First-principles data

Task: estimate the r2SCAN meta-GGA result for Pt3Co3Mn2 (space group Pmm2) (in the Mn2Co3Ni3 lattice) (remark: doubtful: it relaxed to a cell whose proportions differ from the given one's by over 8%).
Answer: net magnetization 1.60 μ_B/atom

Task: estimate the PET-OMat-S+D3(BJ) (machine-learned potential) result for VTiO3 (space group R3c) (-1.6% (11-20) biaxial strain).
Answer: energy relative to the unstrained structure 4.352 meV atom⁻¹ and half-trace of the in-plane stress tensor (compression negative) -4.189 GPa

Q: What does AM05 give for TaTiN2 (space group P4/mmm) (+2% (001) biaxial strain) (remark: doubtful)?
A: The energy relative to the unstrained structure is 17.84 meV atom⁻¹.

Q: What does vdW-DF give for Pd3PtGe2Sn2 (space group Pm)?
A: The total DOS at the Fermi energy is 0.240 states/eV per atom.

Q: What does DFT-LDA give for Al2ScLaO6 (space group R32)?
A: The theoretical energy band gap is 3.79 eV.

Q: What does DFT (PBE) give for wurtzite CdS (space group P6_3mc)?
A: The theoretical lowest direct bandgap is 1.112 eV.
Experiment gives it a band gap of 2.41 eV (wurtzite, direct).

Q: What does rev-vdW-DF2 give for ordered WTiSe0.5S0.5Te3 (space group Pm)?
A: The cell volume per atom is 24.8 Å3/atom.

Task: estimate the PET-OMAD-S (machine-learned potential) result for TiSiC2 (space group P6_3mc).
Answer: incompressibility 179 GPa